1. Zn$_2$NiPd$_3$ (P4/mmm, No. 123): GGA-PBEsol (remark: without LO-TO splitting) highest zone-center phonon 224 cm-1
2. ordered Cd$_{0.375}$Zn$_{0.625}$S$_{0.5}$Se$_{0.5}$ (P3m1, No. 156): GGA-PBEsol (remark: without LO-TO splitting) highest zone-center phonon 329 cm-1
3. Ag$_2$Pd$_5$As (I4/mmm, No. 139): PET-MAD-S 1.6 (machine-learned potential) (remark: doubtful: it relaxed to a cell whose proportions differ from the given one's by over 8%; without LO-TO splitting) highest zone-center phonon 210 cm-1
4. ordered InSe$_{0.5}$S$_{0.5}$ (P$\bar{6}$m2, No. 187): r2SCAN+D3(BJ) (remark: without LO-TO splitting) highest zone-center phonon 281 cm-1